Relaxed structures from a DFT study of an adlayer of atomic H on Rh(100)

They can include metastable forms and reference structures, such as a clean host or a free molecule. Learned potentials proposed many of the starting structures, and made any amorphous part.

A slab (H16Rh80), relaxed in rev-vdW-DF2 with the first 48 atoms held:
96
Lattice="10.7803 0 0 0 10.7803 0 0 0 22.5" pbc="T T F"
Rh 0 0 6
Rh 2.695 0 6
Rh 5.39 0 6
Rh 8.085 0 6
Rh 0 2.695 6
Rh 2.695 2.695 6
Rh 5.39 2.695 6
Rh 8.085 2.695 6
Rh 0 5.39 6
Rh 2.695 5.39 6
Rh 5.39 5.39 6
Rh 8.085 5.39 6
Rh 0 8.085 6
Rh 2.695 8.085 6
Rh 5.39 8.085 6
Rh 8.085 8.085 6
Rh 1.347 1.347 7.906
Rh 4.043 1.347 7.906
Rh 6.738 1.347 7.906
Rh 9.433 1.347 7.906
Rh 1.347 4.043 7.906
Rh 4.043 4.043 7.906
Rh 6.738 4.043 7.906
Rh 9.433 4.043 7.906
Rh 1.347 6.738 7.906
Rh 4.043 6.738 7.906
Rh 6.738 6.738 7.906
Rh 9.433 6.738 7.906
Rh 1.347 9.433 7.906
Rh 4.043 9.433 7.906
Rh 6.738 9.433 7.906
Rh 9.433 9.433 7.906
Rh 0 0 9.811
Rh 2.695 0 9.811
Rh 5.39 0 9.811
Rh 8.085 0 9.811
Rh 0 2.695 9.811
Rh 2.695 2.695 9.811
Rh 5.39 2.695 9.811
Rh 8.085 2.695 9.811
Rh 0 5.39 9.811
Rh 2.695 5.39 9.811
Rh 5.39 5.39 9.811
Rh 8.085 5.39 9.811
Rh 0 8.085 9.811
Rh 2.695 8.085 9.811
Rh 5.39 8.085 9.811
Rh 8.085 8.085 9.811
Rh 1.348 1.348 11.711
Rh 4.043 1.347 11.711
Rh 6.738 1.347 11.711
Rh 9.433 1.347 11.711
Rh 1.348 4.043 11.711
Rh 4.043 4.043 11.711
Rh 6.738 4.043 11.711
Rh 9.433 4.043 11.711
Rh 1.347 6.738 11.711
Rh 4.043 6.738 11.711
Rh 6.738 6.738 11.711
Rh 9.433 6.738 11.711
Rh 1.348 9.433 11.711
Rh 4.043 9.433 11.711
Rh 6.738 9.433 11.711
Rh 9.433 9.433 11.711
Rh 0 0 13.624
Rh 2.695 0 13.625
Rh 5.391 0 13.625
Rh 8.086 0 13.624
Rh 0 2.695 13.625
Rh 2.696 2.695 13.625
Rh 5.39 2.695 13.624
Rh 8.085 2.695 13.624
Rh 0 5.39 13.625
Rh 2.695 5.39 13.624
Rh 5.39 5.39 13.624
Rh 8.085 5.39 13.625
Rh 0 8.085 13.625
Rh 2.695 8.085 13.624
Rh 5.39 8.085 13.625
Rh 8.085 8.085 13.625
H 1.347 1.348 14.17
H 4.042 1.348 14.17
H 6.738 1.348 14.17
H 9.433 1.348 14.17
H 1.347 4.042 14.17
H 4.042 4.042 14.17
H 6.738 4.042 14.17
H 9.432 4.043 14.17
H 1.347 6.738 14.17
H 4.043 6.738 14.17
H 6.738 6.738 14.17
H 9.434 6.739 14.17
H 1.348 9.433 14.17
H 4.042 9.432 14.17
H 6.736 9.432 14.17
H 9.433 9.432 14.17

A slab (H16Rh80), relaxed in rev-vdW-DF2 with the first 48 atoms held:
96
Lattice="10.7803 0 0 0 10.7803 0 0 0 22.5" pbc="T T F"
Rh 0 0 6
Rh 2.695 0 6
Rh 5.39 0 6
Rh 8.085 0 6
Rh 0 2.695 6
Rh 2.695 2.695 6
Rh 5.39 2.695 6
Rh 8.085 2.695 6
Rh 0 5.39 6
Rh 2.695 5.39 6
Rh 5.39 5.39 6
Rh 8.085 5.39 6
Rh 0 8.085 6
Rh 2.695 8.085 6
Rh 5.39 8.085 6
Rh 8.085 8.085 6
Rh 1.347 1.347 7.906
Rh 4.043 1.347 7.906
Rh 6.738 1.347 7.906
Rh 9.433 1.347 7.906
Rh 1.347 4.043 7.906
Rh 4.043 4.043 7.906
Rh 6.738 4.043 7.906
Rh 9.433 4.043 7.906
Rh 1.347 6.738 7.906
Rh 4.043 6.738 7.906
Rh 6.738 6.738 7.906
Rh 9.433 6.738 7.906
Rh 1.347 9.433 7.906
Rh 4.043 9.433 7.906
Rh 6.738 9.433 7.906
Rh 9.433 9.433 7.906
Rh 0 0 9.811
Rh 2.695 0 9.811
Rh 5.39 0 9.811
Rh 8.085 0 9.811
Rh 0 2.695 9.811
Rh 2.695 2.695 9.811
Rh 5.39 2.695 9.811
Rh 8.085 2.695 9.811
Rh 0 5.39 9.811
Rh 2.695 5.39 9.811
Rh 5.39 5.39 9.811
Rh 8.085 5.39 9.811
Rh 0 8.085 9.811
Rh 2.695 8.085 9.811
Rh 5.39 8.085 9.811
Rh 8.085 8.085 9.811
Rh 1.348 1.348 11.707
Rh 4.041 1.348 11.737
Rh 6.738 1.348 11.727
Rh 9.435 1.347 11.736
Rh 1.348 4.043 11.707
Rh 4.041 4.043 11.737
Rh 6.738 4.043 11.727
Rh 9.435 4.043 11.737
Rh 1.348 6.738 11.707
Rh 4.041 6.738 11.737
Rh 6.738 6.738 11.727
Rh 9.435 6.738 11.736
Rh 1.348 9.433 11.707
Rh 4.041 9.433 11.737
Rh 6.738 9.433 11.727
Rh 9.435 9.433 11.737
Rh 0.012 0 13.607
Rh 2.686 0 13.606
Rh 5.391 0 13.589
Rh 8.085 0 13.589
Rh 0.012 2.695 13.607
Rh 2.686 2.695 13.606
Rh 5.391 2.695 13.589
Rh 8.086 2.695 13.589
Rh 0.012 5.39 13.607
Rh 2.686 5.39 13.606
Rh 5.391 5.39 13.589
Rh 8.085 5.39 13.589
Rh 0.012 8.085 13.607
Rh 2.686 8.085 13.606
Rh 5.391 8.085 13.589
Rh 8.085 8.085 13.589
H 1.336 1.347 14.214
H 1.332 4.043 14.215
H 1.333 6.738 14.215
H 1.334 9.433 14.215
H 4.056 0 14.72
H 6.738 0 14.72
H 9.421 0 14.72
H 4.056 2.695 14.72
H 6.738 2.695 14.72
H 9.421 2.695 14.72
H 4.056 5.39 14.72
H 6.738 5.39 14.72
H 9.421 5.391 14.72
H 4.056 8.085 14.72
H 6.738 8.085 14.72
H 9.421 8.085 14.72

A slab (H16Rh80), relaxed in rev-vdW-DF2 with the first 48 atoms held:
96
Lattice="10.7803 0 0 0 10.7803 0 0 0 22.5" pbc="T T F"
Rh 0 0 6
Rh 2.695 0 6
Rh 5.39 0 6
Rh 8.085 0 6
Rh 0 2.695 6
Rh 2.695 2.695 6
Rh 5.39 2.695 6
Rh 8.085 2.695 6
Rh 0 5.39 6
Rh 2.695 5.39 6
Rh 5.39 5.39 6
Rh 8.085 5.39 6
Rh 0 8.085 6
Rh 2.695 8.085 6
Rh 5.39 8.085 6
Rh 8.085 8.085 6
Rh 1.347 1.347 7.906
Rh 4.043 1.347 7.906
Rh 6.738 1.347 7.906
Rh 9.433 1.347 7.906
Rh 1.347 4.043 7.906
Rh 4.043 4.043 7.906
Rh 6.738 4.043 7.906
Rh 9.433 4.043 7.906
Rh 1.347 6.738 7.906
Rh 4.043 6.738 7.906
Rh 6.738 6.738 7.906
Rh 9.433 6.738 7.906
Rh 1.347 9.433 7.906
Rh 4.043 9.433 7.906
Rh 6.738 9.433 7.906
Rh 9.433 9.433 7.906
Rh 0 0 9.811
Rh 2.695 0 9.811
Rh 5.39 0 9.811
Rh 8.085 0 9.811
Rh 0 2.695 9.811
Rh 2.695 2.695 9.811
Rh 5.39 2.695 9.811
Rh 8.085 2.695 9.811
Rh 0 5.39 9.811
Rh 2.695 5.39 9.811
Rh 5.39 5.39 9.811
Rh 8.085 5.39 9.811
Rh 0 8.085 9.811
Rh 2.695 8.085 9.811
Rh 5.39 8.085 9.811
Rh 8.085 8.085 9.811
Rh 1.347 1.347 11.716
Rh 4.043 1.348 11.716
Rh 6.737 1.347 11.716
Rh 9.433 1.347 11.716
Rh 1.347 4.043 11.708
Rh 4.042 4.043 11.708
Rh 6.738 4.043 11.708
Rh 9.433 4.043 11.708
Rh 1.347 6.738 11.734
Rh 4.042 6.738 11.735
Rh 6.737 6.738 11.735
Rh 9.432 6.738 11.735
Rh 1.347 9.432 11.708
Rh 4.043 9.432 11.708
Rh 6.738 9.432 11.708
Rh 9.433 9.432 11.708
Rh 0 2.699 13.63
Rh 2.695 2.698 13.63
Rh 5.39 2.699 13.629
Rh 8.085 2.698 13.63
Rh 0 5.383 13.6
Rh 2.695 5.384 13.601
Rh 5.39 5.383 13.6
Rh 8.085 5.383 13.6
Rh 0 8.092 13.6
Rh 2.695 8.091 13.6
Rh 5.39 8.092 13.6
Rh 8.085 8.092 13.6
Rh 0 10.777 13.631
Rh 2.695 10.777 13.631
Rh 5.39 10.777 13.63
Rh 8.085 10.777 13.63
H 1.348 1.347 14.165
H 4.04 1.347 14.166
H 6.737 1.346 14.166
H 9.435 1.347 14.166
H 1.347 4.003 14.193
H 4.04 4.004 14.193
H 6.738 4.003 14.194
H 9.432 4.003 14.193
H 1.348 9.473 14.193
H 4.04 9.473 14.193
H 6.737 9.473 14.194
H 9.432 9.473 14.194
H -0.001 6.737 14.716
H 2.696 6.738 14.716
H 5.391 6.737 14.715
H 8.085 6.738 14.715

A slab (H19Rh80), relaxed in rev-vdW-DF2 with the first 48 atoms held:
99
Lattice="10.7803 0 0 0 10.7803 0 0 0 22.5" pbc="T T F"
Rh 0 0 6
Rh 2.695 0 6
Rh 5.39 0 6
Rh 8.085 0 6
Rh 0 2.695 6
Rh 2.695 2.695 6
Rh 5.39 2.695 6
Rh 8.085 2.695 6
Rh 0 5.39 6
Rh 2.695 5.39 6
Rh 5.39 5.39 6
Rh 8.085 5.39 6
Rh 0 8.085 6
Rh 2.695 8.085 6
Rh 5.39 8.085 6
Rh 8.085 8.085 6
Rh 1.347 1.347 7.906
Rh 4.043 1.347 7.906
Rh 6.738 1.347 7.906
Rh 9.433 1.347 7.906
Rh 1.347 4.043 7.906
Rh 4.043 4.043 7.906
Rh 6.738 4.043 7.906
Rh 9.433 4.043 7.906
Rh 1.347 6.738 7.906
Rh 4.043 6.738 7.906
Rh 6.738 6.738 7.906
Rh 9.433 6.738 7.906
Rh 1.347 9.433 7.906
Rh 4.043 9.433 7.906
Rh 6.738 9.433 7.906
Rh 9.433 9.433 7.906
Rh 0 0 9.811
Rh 2.695 0 9.811
Rh 5.39 0 9.811
Rh 8.085 0 9.811
Rh 0 2.695 9.811
Rh 2.695 2.695 9.811
Rh 5.39 2.695 9.811
Rh 8.085 2.695 9.811
Rh 0 5.39 9.811
Rh 2.695 5.39 9.811
Rh 5.39 5.39 9.811
Rh 8.085 5.39 9.811
Rh 0 8.085 9.811
Rh 2.695 8.085 9.811
Rh 5.39 8.085 9.811
Rh 8.085 8.085 9.811
Rh 1.344 1.347 11.701
Rh 4.041 1.347 11.697
Rh 6.744 1.347 11.698
Rh 9.438 1.347 11.711
Rh 1.355 4.044 11.729
Rh 4.038 4.038 11.734
Rh 6.73 4.049 11.737
Rh 9.436 4.04 11.746
Rh 1.34 6.737 11.703
Rh 4.049 6.737 11.707
Rh 6.742 6.737 11.725
Rh 9.423 6.738 11.727
Rh 1.355 9.431 11.729
Rh 4.038 9.437 11.735
Rh 6.73 9.426 11.737
Rh 9.436 9.436 11.746
Rh 0.021 0.011 13.618
Rh 2.699 0.01 13.598
Rh 5.385 0.02 13.592
Rh 8.075 0.024 13.612
Rh 0.021 2.684 13.617
Rh 2.699 2.684 13.598
Rh 5.385 2.673 13.593
Rh 8.075 2.671 13.611
Rh 0.017 5.401 13.62
Rh 2.695 5.402 13.595
Rh 5.369 5.391 13.626
Rh 8.079 5.396 13.649
Rh 0.017 8.075 13.62
Rh 2.695 8.071 13.596
Rh 5.37 8.082 13.626
Rh 8.079 8.079 13.649
H 1.298 1.349 14.237
H 4.044 1.353 14.217
H 6.788 1.36 14.248
H 1.29 6.743 14.241
H 4.084 6.741 14.238
H 9.433 0.202 14.69
H 9.434 2.491 14.689
H 0.245 4.041 14.695
H 2.718 4.044 14.707
H 5.231 4.036 14.704
H 7.975 4.027 14.704
H 6.718 5.647 14.706
H 9.448 5.588 14.714
H 6.719 7.822 14.705
H 9.447 7.886 14.713
H 0.243 9.433 14.696
H 2.716 9.43 14.707
H 5.231 9.438 14.703
H 7.973 9.448 14.704

A slab (H19Rh80), relaxed in rev-vdW-DF2 with the first 48 atoms held:
99
Lattice="10.7803 0 0 0 10.7803 0 0 0 22.5" pbc="T T F"
Rh 0 0 6
Rh 2.695 0 6
Rh 5.39 0 6
Rh 8.085 0 6
Rh 0 2.695 6
Rh 2.695 2.695 6
Rh 5.39 2.695 6
Rh 8.085 2.695 6
Rh 0 5.39 6
Rh 2.695 5.39 6
Rh 5.39 5.39 6
Rh 8.085 5.39 6
Rh 0 8.085 6
Rh 2.695 8.085 6
Rh 5.39 8.085 6
Rh 8.085 8.085 6
Rh 1.347 1.347 7.906
Rh 4.043 1.347 7.906
Rh 6.738 1.347 7.906
Rh 9.433 1.347 7.906
Rh 1.347 4.043 7.906
Rh 4.043 4.043 7.906
Rh 6.738 4.043 7.906
Rh 9.433 4.043 7.906
Rh 1.347 6.738 7.906
Rh 4.043 6.738 7.906
Rh 6.738 6.738 7.906
Rh 9.433 6.738 7.906
Rh 1.347 9.433 7.906
Rh 4.043 9.433 7.906
Rh 6.738 9.433 7.906
Rh 9.433 9.433 7.906
Rh 0 0 9.811
Rh 2.695 0 9.811
Rh 5.39 0 9.811
Rh 8.085 0 9.811
Rh 0 2.695 9.811
Rh 2.695 2.695 9.811
Rh 5.39 2.695 9.811
Rh 8.085 2.695 9.811
Rh 0 5.39 9.811
Rh 2.695 5.39 9.811
Rh 5.39 5.39 9.811
Rh 8.085 5.39 9.811
Rh 0 8.085 9.811
Rh 2.695 8.085 9.811
Rh 5.39 8.085 9.811
Rh 8.085 8.085 9.811
Rh 1.35 1.346 11.719
Rh 4.04 1.35 11.719
Rh 6.736 1.349 11.712
Rh 9.438 1.349 11.721
Rh 1.35 4.042 11.73
Rh 4.038 4.041 11.729
Rh 6.736 4.049 11.739
Rh 9.436 4.045 11.744
Rh 1.34 6.737 11.707
Rh 4.05 6.738 11.71
Rh 6.745 6.739 11.731
Rh 9.423 6.735 11.733
Rh 1.354 9.431 11.725
Rh 4.038 9.433 11.729
Rh 6.732 9.427 11.733
Rh 9.436 9.424 11.732
Rh 5.385 0.013 13.578
Rh 8.081 0.008 13.562
Rh 0.03 2.681 13.642
Rh 2.701 2.696 13.586
Rh 5.384 2.688 13.58
Rh 8.064 2.669 13.638
Rh 0.019 5.401 13.623
Rh 2.696 5.401 13.598
Rh 5.368 5.396 13.627
Rh 0.017 8.081 13.628
Rh 2.695 8.07 13.599
Rh 5.372 8.086 13.629
Rh 0.01 10.773 13.571
Rh 2.698 10.779 13.586
Rh 8.078 5.398 13.652
Rh 8.085 8.092 13.657
H 1.29 6.755 14.243
H 4.091 6.758 14.24
H 0.238 1.321 14.71
H 2.749 1.348 14.713
H 5.337 1.35 14.719
H 7.851 1.316 14.718
H 9.436 2.671 14.692
H 0.288 4.045 14.701
H 2.732 4.034 14.712
H 5.228 4.029 14.706
H 7.93 4.031 14.714
H 9.449 5.559 14.72
H 6.715 5.667 14.705
H 9.45 7.819 14.706
H 6.72 7.865 14.716
H 0.157 9.445 14.712
H 2.698 9.439 14.711
H 5.227 9.452 14.706
H 8.095 9.466 14.717

A slab (H19Rh80), relaxed in rev-vdW-DF2 with the first 48 atoms held:
99
Lattice="10.7803 0 0 0 10.7803 0 0 0 22.5" pbc="T T F"
Rh 0 0 6
Rh 2.695 0 6
Rh 5.39 0 6
Rh 8.085 0 6
Rh 0 2.695 6
Rh 2.695 2.695 6
Rh 5.39 2.695 6
Rh 8.085 2.695 6
Rh 0 5.39 6
Rh 2.695 5.39 6
Rh 5.39 5.39 6
Rh 8.085 5.39 6
Rh 0 8.085 6
Rh 2.695 8.085 6
Rh 5.39 8.085 6
Rh 8.085 8.085 6
Rh 1.347 1.347 7.906
Rh 4.043 1.347 7.906
Rh 6.738 1.347 7.906
Rh 9.433 1.347 7.906
Rh 1.347 4.043 7.906
Rh 4.043 4.043 7.906
Rh 6.738 4.043 7.906
Rh 9.433 4.043 7.906
Rh 1.347 6.738 7.906
Rh 4.043 6.738 7.906
Rh 6.738 6.738 7.906
Rh 9.433 6.738 7.906
Rh 1.347 9.433 7.906
Rh 4.043 9.433 7.906
Rh 6.738 9.433 7.906
Rh 9.433 9.433 7.906
Rh 0 0 9.811
Rh 2.695 0 9.811
Rh 5.39 0 9.811
Rh 8.085 0 9.811
Rh 0 2.695 9.811
Rh 2.695 2.695 9.811
Rh 5.39 2.695 9.811
Rh 8.085 2.695 9.811
Rh 0 5.39 9.811
Rh 2.695 5.39 9.811
Rh 5.39 5.39 9.811
Rh 8.085 5.39 9.811
Rh 0 8.085 9.811
Rh 2.695 8.085 9.811
Rh 5.39 8.085 9.811
Rh 8.085 8.085 9.811
Rh 1.352 1.338 11.732
Rh 4.048 1.341 11.739
Rh 9.431 1.343 11.737
Rh 6.74 1.361 11.71
Rh 1.35 4.038 11.722
Rh 4.043 4.045 11.729
Rh 6.737 4.045 11.721
Rh 9.434 4.049 11.742
Rh 1.337 6.734 11.702
Rh 4.046 6.739 11.705
Rh 6.74 6.734 11.7
Rh 9.426 6.74 11.725
Rh 1.353 9.433 11.732
Rh 4.037 9.43 11.741
Rh 6.734 9.437 11.706
Rh 9.438 9.426 11.737
Rh 0.028 2.694 13.636
Rh 2.7 2.7 13.58
Rh 5.39 2.71 13.578
Rh 8.062 2.699 13.636
Rh 0.018 5.401 13.618
Rh 2.697 5.392 13.593
Rh 5.382 5.404 13.602
Rh 8.069 5.408 13.62
Rh 2.692 8.044 13.595
Rh 0.004 8.071 13.626
Rh 5.394 8.077 13.593
Rh 8.06 8.086 13.597
Rh 0.012 10.771 13.643
Rh 5.42 10.778 13.617
Rh 8.063 10.77 13.608
Rh 2.701 10.762 13.668
H 1.287 6.744 14.242
H 6.796 6.707 14.227
H 4.083 6.777 14.213
H 6.718 9.443 14.23
H 0.284 1.346 14.717
H 7.813 1.335 14.697
H 2.624 1.374 14.725
H 5.492 1.361 14.702
H 9.434 2.704 14.691
H 2.765 4.03 14.713
H 5.322 4.035 14.715
H 0.296 4.051 14.701
H 7.788 4.056 14.699
H 9.435 5.581 14.696
H 9.426 7.975 14.704
H 0.289 9.419 14.705
H 2.521 9.391 14.719
H 4.083 10.579 14.705
H 9.421 10.684 14.7

A slab (H19Rh80), relaxed in rev-vdW-DF2 with the first 48 atoms held:
99
Lattice="10.7803 0 0 0 10.7803 0 0 0 22.5" pbc="T T F"
Rh 0 0 6
Rh 2.695 0 6
Rh 5.39 0 6
Rh 8.085 0 6
Rh 0 2.695 6
Rh 2.695 2.695 6
Rh 5.39 2.695 6
Rh 8.085 2.695 6
Rh 0 5.39 6
Rh 2.695 5.39 6
Rh 5.39 5.39 6
Rh 8.085 5.39 6
Rh 0 8.085 6
Rh 2.695 8.085 6
Rh 5.39 8.085 6
Rh 8.085 8.085 6
Rh 1.347 1.347 7.906
Rh 4.043 1.347 7.906
Rh 6.738 1.347 7.906
Rh 9.433 1.347 7.906
Rh 1.347 4.043 7.906
Rh 4.043 4.043 7.906
Rh 6.738 4.043 7.906
Rh 9.433 4.043 7.906
Rh 1.347 6.738 7.906
Rh 4.043 6.738 7.906
Rh 6.738 6.738 7.906
Rh 9.433 6.738 7.906
Rh 1.347 9.433 7.906
Rh 4.043 9.433 7.906
Rh 6.738 9.433 7.906
Rh 9.433 9.433 7.906
Rh 0 0 9.811
Rh 2.695 0 9.811
Rh 5.39 0 9.811
Rh 8.085 0 9.811
Rh 0 2.695 9.811
Rh 2.695 2.695 9.811
Rh 5.39 2.695 9.811
Rh 8.085 2.695 9.811
Rh 0 5.39 9.811
Rh 2.695 5.39 9.811
Rh 5.39 5.39 9.811
Rh 8.085 5.39 9.811
Rh 0 8.085 9.811
Rh 2.695 8.085 9.811
Rh 5.39 8.085 9.811
Rh 8.085 8.085 9.811
Rh 4.044 1.35 11.741
Rh 6.739 1.34 11.727
Rh 1.348 1.35 11.721
Rh 9.424 1.355 11.728
Rh 1.351 4.043 11.724
Rh 4.042 4.045 11.733
Rh 6.738 4.035 11.71
Rh 9.433 4.048 11.726
Rh 1.351 6.737 11.724
Rh 4.042 6.736 11.733
Rh 6.738 6.745 11.711
Rh 9.433 6.733 11.726
Rh 1.348 9.43 11.72
Rh 4.044 9.43 11.741
Rh 6.739 9.44 11.727
Rh 9.425 9.426 11.728
Rh 2.684 0 13.642
Rh 5.391 0 13.586
Rh 10.774 0 13.554
Rh -0.001 2.703 13.573
Rh 5.403 2.706 13.629
Rh 8.082 2.713 13.628
Rh 0.001 5.39 13.586
Rh 2.696 5.39 13.591
Rh 5.403 5.389 13.6
Rh 8.071 5.391 13.6
Rh -0.001 8.078 13.573
Rh 5.403 8.073 13.629
Rh 8.083 8.07 13.627
Rh 8.084 0 13.652
Rh 2.692 2.711 13.65
Rh 2.692 8.07 13.651
H 6.777 3.983 14.249
H 6.787 6.797 14.248
H 1.316 0 14.706
H 9.457 0.001 14.714
H 5.46 1.339 14.717
H 2.877 1.352 14.715
H 7.787 1.364 14.697
H 9.448 2.838 14.712
H 1.322 2.877 14.72
H 4.051 3.075 14.679
H 1.347 5.39 14.717
H 4.035 5.391 14.714
H 9.44 5.39 14.711
H 4.052 7.704 14.679
H 1.321 7.904 14.72
H 9.448 7.943 14.712
H 2.877 9.428 14.715
H 5.46 9.44 14.717
H 7.787 9.418 14.698

A slab (H25Rh80), relaxed in rev-vdW-DF2 with the first 48 atoms held:
105
Lattice="10.7803 0 0 0 10.7803 0 0 0 22.5" pbc="T T F"
Rh 0 0 6
Rh 2.695 0 6
Rh 5.39 0 6
Rh 8.085 0 6
Rh 0 2.695 6
Rh 2.695 2.695 6
Rh 5.39 2.695 6
Rh 8.085 2.695 6
Rh 0 5.39 6
Rh 2.695 5.39 6
Rh 5.39 5.39 6
Rh 8.085 5.39 6
Rh 0 8.085 6
Rh 2.695 8.085 6
Rh 5.39 8.085 6
Rh 8.085 8.085 6
Rh 1.347 1.347 7.906
Rh 4.043 1.347 7.906
Rh 6.738 1.347 7.906
Rh 9.433 1.347 7.906
Rh 1.347 4.043 7.906
Rh 4.043 4.043 7.906
Rh 6.738 4.043 7.906
Rh 9.433 4.043 7.906
Rh 1.347 6.738 7.906
Rh 4.043 6.738 7.906
Rh 6.738 6.738 7.906
Rh 9.433 6.738 7.906
Rh 1.347 9.433 7.906
Rh 4.043 9.433 7.906
Rh 6.738 9.433 7.906
Rh 9.433 9.433 7.906
Rh 0 0 9.811
Rh 2.695 0 9.811
Rh 5.39 0 9.811
Rh 8.085 0 9.811
Rh 0 2.695 9.811
Rh 2.695 2.695 9.811
Rh 5.39 2.695 9.811
Rh 8.085 2.695 9.811
Rh 0 5.39 9.811
Rh 2.695 5.39 9.811
Rh 5.39 5.39 9.811
Rh 8.085 5.39 9.811
Rh 0 8.085 9.811
Rh 2.695 8.085 9.811
Rh 5.39 8.085 9.811
Rh 8.085 8.085 9.811
Rh 1.35 1.348 11.711
Rh 4.04 1.348 11.711
Rh 6.738 1.348 11.709
Rh 9.433 1.348 11.709
Rh 1.351 4.046 11.733
Rh 4.039 4.046 11.733
Rh 6.739 4.041 11.724
Rh 9.432 4.04 11.724
Rh 1.353 6.738 11.723
Rh 4.037 6.738 11.723
Rh 6.737 6.738 11.709
Rh 9.433 6.738 11.709
Rh 1.351 9.43 11.733
Rh 4.039 9.43 11.733
Rh 6.739 9.435 11.724
Rh 9.432 9.435 11.724
Rh 2.695 0.024 13.626
Rh 5.393 0.024 13.617
Rh 8.085 0.022 13.62
Rh 10.778 0.024 13.617
Rh 2.695 2.672 13.626
Rh 5.393 2.672 13.617
Rh 8.085 2.674 13.62
Rh 10.778 2.671 13.617
Rh 5.407 5.407 13.614
Rh 8.085 5.409 13.62
Rh 10.764 5.407 13.614
Rh 5.407 8.069 13.614
Rh 8.085 8.067 13.62
Rh 10.764 8.069 13.614
Rh 2.695 5.388 13.712
Rh 2.695 8.088 13.712
H 1.34 0.248 14.71
H 4.049 0.248 14.71
H 6.737 0.249 14.709
H 9.432 0.249 14.709
H 1.341 2.446 14.709
H 4.05 2.446 14.709
H 6.738 2.446 14.709
H 9.432 2.445 14.709
H 2.695 3.995 14.739
H 5.428 4.04 14.676
H 8.085 4.042 14.682
H 10.743 4.04 14.676
H 1.296 5.476 14.743
H 4.093 5.475 14.743
H 6.741 5.644 14.715
H 9.429 5.644 14.715
H 6.742 7.832 14.715
H 9.428 7.832 14.715
H 1.297 8 14.742
H 4.093 8 14.743
H 5.428 9.436 14.676
H 8.086 9.434 14.681
H 10.743 9.436 14.676
H 2.696 9.481 14.739
H 2.696 6.739 14.783

A slab (H25Rh80), relaxed in rev-vdW-DF2 with the first 48 atoms held:
105
Lattice="10.7803 0 0 0 10.7803 0 0 0 22.5" pbc="T T F"
Rh 0 0 6
Rh 2.695 0 6
Rh 5.39 0 6
Rh 8.085 0 6
Rh 0 2.695 6
Rh 2.695 2.695 6
Rh 5.39 2.695 6
Rh 8.085 2.695 6
Rh 0 5.39 6
Rh 2.695 5.39 6
Rh 5.39 5.39 6
Rh 8.085 5.39 6
Rh 0 8.085 6
Rh 2.695 8.085 6
Rh 5.39 8.085 6
Rh 8.085 8.085 6
Rh 1.347 1.347 7.906
Rh 4.043 1.347 7.906
Rh 6.738 1.347 7.906
Rh 9.433 1.347 7.906
Rh 1.347 4.043 7.906
Rh 4.043 4.043 7.906
Rh 6.738 4.043 7.906
Rh 9.433 4.043 7.906
Rh 1.347 6.738 7.906
Rh 4.043 6.738 7.906
Rh 6.738 6.738 7.906
Rh 9.433 6.738 7.906
Rh 1.347 9.433 7.906
Rh 4.043 9.433 7.906
Rh 6.738 9.433 7.906
Rh 9.433 9.433 7.906
Rh 0 0 9.811
Rh 2.695 0 9.811
Rh 5.39 0 9.811
Rh 8.085 0 9.811
Rh 0 2.695 9.811
Rh 2.695 2.695 9.811
Rh 5.39 2.695 9.811
Rh 8.085 2.695 9.811
Rh 0 5.39 9.811
Rh 2.695 5.39 9.811
Rh 5.39 5.39 9.811
Rh 8.085 5.39 9.811
Rh 0 8.085 9.811
Rh 2.695 8.085 9.811
Rh 5.39 8.085 9.811
Rh 8.085 8.085 9.811
Rh 1.351 1.348 11.712
Rh 4.042 1.345 11.71
Rh 6.734 1.347 11.708
Rh 9.43 1.349 11.71
Rh 1.349 4.043 11.73
Rh 4.037 4.047 11.728
Rh 6.74 4.044 11.72
Rh 9.431 4.039 11.722
Rh 1.357 6.735 11.727
Rh 4.041 6.741 11.727
Rh 6.735 6.744 11.717
Rh 9.431 6.736 11.712
Rh 1.351 9.428 11.73
Rh 4.043 9.426 11.735
Rh 6.737 9.431 11.728
Rh 9.433 9.437 11.719
Rh 2.694 0.025 13.622
Rh 5.394 0.036 13.62
Rh 8.087 0.026 13.616
Rh 10.778 0.024 13.616
Rh 2.703 2.667 13.633
Rh 5.389 2.692 13.559
Rh 8.071 2.674 13.629
Rh 10.776 2.669 13.616
Rh 5.403 5.364 13.613
Rh 8.087 5.403 13.625
Rh 10.765 5.405 13.614
Rh 8.102 8.07 13.616
Rh 10.767 8.069 13.614
Rh 2.696 5.374 13.711
Rh 2.686 8.088 13.709
Rh 5.409 8.089 13.704
H 1.342 0.252 14.707
H 4.041 0.284 14.703
H 6.746 0.294 14.702
H 9.431 0.255 14.707
H 1.339 2.433 14.704
H 9.429 2.435 14.704
H 4.069 2.544 14.711
H 6.71 2.577 14.716
H 2.625 3.987 14.74
H 8.156 4.038 14.682
H 10.745 4.039 14.676
H 4.096 5.199 14.737
H 6.735 5.336 14.731
H 1.298 5.493 14.74
H 9.432 5.657 14.715
H 5.364 6.691 14.713
H 9.434 7.823 14.719
H 1.295 7.982 14.746
H 6.792 7.962 14.749
H 8.114 9.439 14.676
H 10.747 9.437 14.674
H 2.671 9.483 14.733
H 5.429 9.487 14.721
H 2.761 6.729 14.772
H 4.054 8.121 14.771
